First-principles data

Crystal & System & Functional & Remark & Result \\
\hline
a-InGaO (In:Ga = 1:2) & O atom (neighbours Ga at 1.85 Å (which has 4 O), Ga at 1.87 Å (4 O), In at 2.21 Å (5 O); 3.74 Å from the defect) at an O vacancy holding one H (charge +1; as H on metal; the missing O was bonded to 1 In and 2 Ga; nearest metals Ga at 1.8 Å, Ga at 1.9 Å, In at 2.1 Å, Ga at 3.0 Å and Ga at 3.3 Å) & HSE06 on r²SCAN geometries & such values missed their lab check; a learned potential made the glass & ¹⁷O quadrupolar coupling constant C_Q 5.02 MHz; asymmetry parameter of the nuclear quadrupole interaction 0.51 \\
amorphous InGaZnO_x (In/Ga/Zn molar ratio 2/3/1) & O atom (bonded to 2 In and 1 Ga; 2.52 Å from the defect) at an O vacancy holding two H (charge 0; as two H on metals; the missing O was bonded to 1 In, 2 Ga and 1 Zn; nearest metals Ga at 2.0 Å, Ga at 2.2 Å, In at 2.3 Å, Zn at 2.8 Å and Ga at 3.4 Å) & r²SCAN & such values missed their lab check; a learned potential made the glass & ¹⁷O quadrupolar coupling constant C_Q 3.37 MHz; asymmetry parameter of the nuclear quadrupole interaction 0.47 \\
amorphous InGaZnO_x (In/Ga/Zn molar ratio 2/1/3) & O atom (bonded to 2 Ga and 1 Zn; 3.94 Å from the defect) at an O vacancy holding one H (charge -1; as H on metal; the missing O was bonded to 1 Ga and 3 Zn; nearest metals Ga at 1.8 Å, Zn at 1.9 Å, Zn at 2.5 Å, Zn at 2.9 Å and Zn at 3.3 Å) & HSE06 on r²SCAN geometries & such values missed their lab check; a learned potential made the glass; it may ionize in a larger cell; metals trap two of the electrons, and in HSE06 such forms are almost never as stable as charge +1 & ¹⁷O quadrupolar coupling constant C_Q 4.83 MHz \\
amorphous In-Ga oxide (In:Ga = 1:5) & O atom (bonded to 3 Ga; 3.15 Å from the defect) at an O vacancy holding one H (charge -1; as H on metal; the missing O was bonded to 1 In and 2 Ga; nearest metals Ga at 1.4 Å, Ga at 1.6 Å, In at 2.4 Å, Ga at 2.8 Å and Ga at 3.4 Å) & LAK on r²SCAN geometries & such values missed their lab check; a learned potential made the glass; metals trap two of the electrons, and in HSE06 such forms are almost never as stable as charge +1 & ¹⁷O quadrupolar coupling constant C_Q 4.11 MHz \\
amorphous Ga-Zn oxide (Ga:Zn = 1:2) & O atom (bonded to 1 Ga and 2 Zn; 3.07 Å from the defect) at interstitial H (charge -1; as H on metal; nearest metals Zn at 1.7 Å, Zn at 1.8 Å, Zn at 2.7 Å, Zn at 3.0 Å and Zn at 3.3 Å) & LAK on r²SCAN geometries & such values missed their lab check; a learned potential made the glass; usually not the lowest form at this charge; includes a lasting rearrangement of the glass & ¹⁷O quadrupolar coupling constant C_Q 4.34 MHz \\
a-InGaO (In:Ga = 2:1) & O atom (bonded to 4 In; 2.52 Å from the defect) at interstitial H (charge -1; as H on metal; nearest metals Ga at 1.6 Å, In at 2.1 Å, In at 2.6 Å, In at 3.2 Å and In at 3.5 Å) & r²SCAN & such values missed their lab check; a learned potential made the glass; usually not the lowest form at this charge & ¹⁷O quadrupolar coupling constant C_Q -2.39 MHz; asymmetry parameter of the nuclear quadrupole interaction 0.79 \\
a-GaZnO (Ga:Zn = 5:1) & O atom (bonded to 3 Ga; 2.89 Å from the defect) at interstitial H (charge +1; as a hydroxyl; nearest metals Ga at 2.3 Å, Ga at 2.4 Å, Ga at 2.7 Å, Ga at 2.9 Å and Ga at 3.0 Å) & r²SCAN & such values missed their lab check; a learned potential made the glass & ¹⁷O quadrupolar coupling constant C_Q 4.94 MHz; asymmetry parameter of the nuclear quadrupole interaction 0.52 \\
a-GaZnO (Ga:Zn = 2:1) & O atom (bonded to 3 Ga; 3.81 Å from the defect) at an O vacancy holding two H (charge +2; as one H on metal and a hydroxyl; the missing O was bonded to 2 Ga and 1 Zn; nearest metals Ga at 1.7 Å, Zn at 2.0 Å, Ga at 2.5 Å, Zn at 2.9 Å and Ga at 3.1 Å) & r²SCAN & such values missed their lab check; a learned potential made the glass; includes a lasting rearrangement of the glass & ¹⁷O quadrupolar coupling constant C_Q 6.30 MHz; asymmetry parameter of the nuclear quadrupole interaction 0.15 \\
amorphous InGaZnO4 & O atom (bonded to 1 In, 1 Ga and 1 Zn; 3.64 Å from the defect) at an O vacancy holding one H (charge -1; as H on metal; the missing O was bonded to 2 Ga and 1 Zn; nearest metals Ga at 1.4 Å, Zn at 1.9 Å, Ga at 2.3 Å, Ga at 3.0 Å and Zn at 3.4 Å) & HSE06 on r²SCAN geometries & such values missed their lab check; a learned potential made the glass; it may ionize in a larger cell; metals trap two of the electrons, and in HSE06 such forms are almost never as stable as charge +1 & ¹⁷O quadrupolar coupling constant C_Q 3.74 MHz \\
amorphous InGaZnO_x (In/Ga/Zn molar ratio 5/1/6) & O atom (bonded to 1 In, 1 Ga and 2 Zn at 1.89 to 2.27 Å), defect-free quenched configuration #6 & LAK on r²SCAN geometries & such values missed their lab check; a learned potential made the glass & ¹⁷O quadrupolar coupling constant C_Q -2.56 MHz \\
amorphous InGaZnO_x (In/Ga/Zn molar ratio 3/2/1) & O atom (bonded to 1 In and 2 Ga; 2.75 Å from the defect) at interstitial H (charge -1; as H on metal; nearest metals In at 1.8 Å, Ga at 2.0 Å, Zn at 2.0 Å, Ga at 2.8 Å and Ga at 3.1 Å) & HSE06 on r²SCAN geometries & such values missed their lab check; a learned potential made the glass; usually not the lowest form at this charge & ¹⁷O quadrupolar coupling constant C_Q 6.48 MHz \\
amorphous InGaZnO_x (In/Ga/Zn molar ratio 1/4/1) & O atom (bonded to 2 Ga and 1 Zn; 1.67 Å from the defect) at an O vacancy (charge +2; the missing O was bonded to 2 Ga and 1 Zn; nearest metals Ga at 1.9 Å, Zn at 2.1 Å, Ga at 2.6 Å, Ga at 3.4 Å and Ga at 3.4 Å) & LAK on r²SCAN geometries & such values missed their lab check; a learned potential made the glass; includes a lasting rearrangement of the glass & ¹⁷O quadrupolar coupling constant C_Q 6.21 MHz \\